Computed values

Within PBEsol, Y4PNS2 [P2/m] is found to have a lowest zone-centre optic mode frequency (negative when imaginary) of 99.20 cm-1, a λep of 0.340 and an electron mean free path (EMFP) at 300 K of 8.023 nm. Within r²SCAN, Mg3Pd6Ag2Au [C2/m] (remark: without LO-TO splitting) is found to have a highest phonon wavenumber at q = 0 (without LO–TO splitting) of 241 cm-1. Within HSE06, HfTaV₄ [F4̄3m] is found to have a ΔHf of 0.0 eV atom⁻¹. Ca₂Mn₄PbGe₃ [Amm2] was studied in PBEsol, where its polycrystalline P-wave velocity equals 4.585 km s⁻¹, its transverse elastic wave velocity in the polycrystal equals 2.502 km s⁻¹ and its Debye characteristic temperature from elastic data equals 317.1 K. GeSi₂ [I4̄m2] was studied in PBEsol, where its volume per atom equals 21 Å³ per atom. CdPbF₆ [R3̄] (in the unit cell of MgPbF₆) was studied in GW (G₀W₀@HSE06), where its calculated band gap equals 6.1 eV. Within r²SCAN, IrPt5Ni3 [P31m] (remark: without LO-TO splitting) is found to have a highest phonon wavenumber at q = 0 (without LO–TO splitting) of 259 cm-1. Within mBEEF, D019 YMg3 [P63/mmc] is found to have a density of states within about 0.2 eV of the Fermi energy of 0.726 states/eV per atom. HfZrZnIn [I4/mmm] (at 15 GPa) was studied in HSE06, where its density of states within about 0.2 eV of the Fermi energy equals 0.560 states/eV per atom. Ru₃PdAl₄ [Im3̄m] was studied in LAK (remark: doubtful: it includes the strain energy of another functional's geometry), where its ΔHf equals -0.8 eV atom⁻¹. Within PBEsol, Pd₇PtB₄ [Cm] is found to have a ΔHf of -0.3 eV atom⁻¹. Be2CuGaTe4 [I-42m] was studied in HSE06 (remark: doubtful: it includes the strain energy of another functional's geometry), where its ΔHf equals -0.4 eV atom⁻¹.